At the PBEsol level, the [1-12] step on the (110) surface of Ir [Fm-3m] (vicinal (7 5 -1), 6.6 Å terraces, step height 1 ML, no reconstruction, Ir site with CN = 7 for r_cut = 3.25 Å) shows an outward displacement from the bulk site (normal to the vicinal surface) of -0.14 Å, a mean change in its bond lengths from the bulk of -2.8 % and a centre of its occupied d states (relative to the Fermi level) of -3.01 eV. At the r2SCAN level, N_O-Ti_Hf in HfSiO4 [I41/amd] (charge state -1) shows a Bader charge of O (one atom 2.2 Å from the defect's centre) of -1.46 e, a Bader charge of O (mean over 4 atoms 2.4 Å from the defect's centre) of -1.46 e, a Bader charge of Si (one atom 2.5 Å from the defect's centre) of 3.15 e, a Bader charge of Hf (one atom 2.7 Å from the defect's centre) of 2.70 e, a Bader charge of O (one atom 3.1 Å from the defect's centre) of -1.48 e and a Bader charge of O (one atom 3.2 Å from the defect's centre) of -1.48 e. According to PBEsol on r2SCAN geometries, N on O's site (1.6 Å into the amorphous HfO2 from the electrode's outer plane; nearest its centre are N at 0.0 Å, Al at 1.8 Å and Hf at 2.0 Å) in a stack of HfO2 (amorphous) contacted on both sides by Ti3AlC(001) (remark: atoms' shifts narrowly missed their lab check; one small model of the interface; the stack's own moments are left out) has an initial-state Al 2p binding-energy shift caused by the defect (one atom 1.8 Å from the defect's centre) of -0.41 eV, an initial-state Hf 4f binding-energy shift caused by the defect (one atom 2.0 Å from the defect's centre) of -0.52 eV, an initial-state Hf 4f binding-energy shift caused by the defect (one atom 2.1 Å from the defect's centre) of -0.44 eV, an initial-state Ti 2p binding-energy shift caused by the defect (one atom 2.4 Å from the defect's centre) of 0.21 eV, an initial-state O 1s binding-energy shift caused by the defect (one atom 2.6 Å from the defect's centre) of -0.06 eV and an initial-state O 1s binding-energy shift caused by the defect (one atom 2.7 Å from the defect's centre) of -0.08 eV. According to HSE06 ΔSCF on r2SCAN geometries, an O atom (neighbours Ga at 1.89 Å (which has 4 O), Ga at 1.93 Å (4 O), In at 2.30 Å (6 O), In at 2.32 Å (5 O)) in amorphous In-Ga oxide (In:Ga = 3:1) (defect-free, quenched sample 6) (remark: not checked against measurements; a learned potential made the glass) has a core-level O 1s binding-energy shift (relative to its element's mean in the defect-free film) of 1.01 eV. According to ωB97X-D3(BJ), the gas-phase reaction Ti(CH3)Cl3 + H2O2 → Ti(OOH)Cl3 + CH4 has an activation entropy at 298 K and 1 bar (from separated reactants, singlet path) of -179.2 J/(mol K) and a zero-point contribution to the activation enthalpy (from separated reactants, singlet path) of 0.9 kJ/mol. According to r2SCAN, an Al vacancy near the heterointerface of Al0.25Ga0.75N grown pseudomorphically on GaN(0001) (1.6 Å into Al0.25Ga0.75N from interface 1, Ga-face (0001) GaN against Al0.25Ga0.75N, site bonded to 4 N) (remark: one site in one model; the defect moves or rebonds away from this site; the same calculation in HSE06 missed its lab check) has an effective correlation energy U (charge +3) of 0.69 eV. According to RPBE on r2SCAN geometries, Be_i in MoN [Pnma] (remark: not checked against measurements; the perfect host can distort, which makes this less sure) has a solution energy (against bulk Be) of 1.97 eV. According to r2SCAN+rVV10 on rev-vdW-DF2 geometries, an ordered monolayer of the carboxylic acid C7H6O2 (R-COOH → RCOO* + H*, R = phenyl, H* on a surface anion) on bare GaN(10-10) (remark: this kind of calculation missed its lab check) has a packing density with the lowest energy per molecule (out of 2.43, 3.04 and 4.06) of 3.04 molecules/nm². According to ωB97M-V//r2SCAN+rVV10, the ligand transfer F* + SiCl(CH3)3 → Cl* + SiF(CH3)3, which hands Cl to a top Hf atom (originally bonded to 5 F and 1 O) on amorphous HfO2 with 6.7 F per nm² (1.19 nm² cell) (remark: not checked against measurements; one patch of a glass that a learned potential made; the surface is metastable, as it has a lower form) has an adsorption energy before reaction (negative if bound) of -0.88 eV, a reaction energy (from the separated reactants to the separated products) of -0.16 eV, a reaction energy (from the separated reactants to the adsorbed products, before desorption) of -0.91 eV and a desorption energy of the gaseous product of 0.75 eV. At the r2SCAN with half a core hole level, the O atom (of those within 4 Å) whose 1s level changes most at an O vacancy (charge +2) in non-crystalline In–Ga–Zn oxide with [In]:[Ga]:[Zn] = 3:1:1 (remark: such values missed their lab check; a learned potential made the glass; some sites aren't minima in HSE06; some sites include a lasting rearrangement of the glass) shows a scatter (1σ) of the shift of the centroid of the O K-edge absorption (over 34 sites) of 0.19 eV, a shift of the centroid of the O K-edge absorption (relative to the same atom without the defect, mean over the 5 sites where it's bonded to 2 In, 1 Ga and 1 Zn) of -0.22 eV, a shift of the centroid of the O K-edge absorption (relative to the same atom without the defect, mean over the 4 sites where it's bonded to 3 In) of -0.21 eV, a shift of the centroid of the O K-edge absorption (relative to the same atom without the defect, mean over the 4 sites where it's bonded to 4 In) of -0.30 eV and a shift of the centroid of the O K-edge absorption (relative to the same atom without the defect, mean over the 5 sites where it's bonded to 1 In, 1 Ga and 1 Zn) of -0.16 eV. According to HSE06, C_O in bixbyite In2O3 [Ia-3] (M_tot = 0 μ_B at q = +6, M_tot = 1 μ_B at q = +5) (remark: it has rearranged away from the named sites; one charge is never the lowest (negative U); an unsure charge correction) has a transition level above valence band (+6/+5) of 1.47 eV and a transition level below conduction band (+6/+5) of 1.14 eV. According to r2SCAN, Na_Ca-H_i in fluorite CaF2 (charge 0, C2v symmetry, atom: the defect's Na, with 1 H and 8 F as neighbours) has a single-atom (Einstein) wavenumber (stiffest axis, with all other atoms held) of 260 cm-1, a single-atom (Einstein) wavenumber (middle axis, with all other atoms held) of 206 cm-1 and a single-atom (Einstein) wavenumber (softest axis, with all other atoms held) of 157 cm-1. At the r2SCAN+rVV10 level, trivalent Si center back-bonded to two Si atoms and one O atom near the Si(001)/Al2O3 interface (0.6 Å into the Si from interface 2, the lower (001) face of Si against Al2O3, total charge 0, reaction: Si• + HCl → Si-Cl + H) (remark: one path at one site in one model; the released atom ends up bonded, not free; an end point may not be fully relaxed; the climb out of an intermediate well exceeds this barrier; more than one step, with one saddle converged; the path dips below its start; not checked against measurements) shows a forward barrier of 0.17 eV. At the PBEsol level, Zr randomly substituted for Al in CuAl2 [I4/mcm] (6.2 defects per 100 lattice sites, i.e. 9% of the Al sublattice) (remark: many defects may have changed form on relaxing; not fully relaxed) shows a typical distance from Zr to the nearest Zr of 4.08 Å, a typical distance from Zr to the nearest Cu of 2.74 Å, a typical distance from Zr to the nearest Al of 2.81 Å, a typical distance from Cu to the nearest Cu of 2.43 Å, a typical distance from Cu to the nearest Al of 2.48 Å and a typical distance from Al to the nearest Al of 2.71 Å. According to HISS + one-dimensional multiphonon theory with HSE06 coupling, Se_C in C [Fd-3m] (net magnetization 0 μB (q = 0), 1 μB (q = -1), metastable geometry for q = 0) (remark: such values missed their lab check badly, and real capture can be far faster) has a direct multiphonon capture cross-section at 300 K (electron capture at charge 0) of 5e-15 cm². According to ωB97X-D3(BJ), gaseous RuH2(O)F2 (remark: a species has a lower, rearranged form) has a dipole moment of 3.32 D.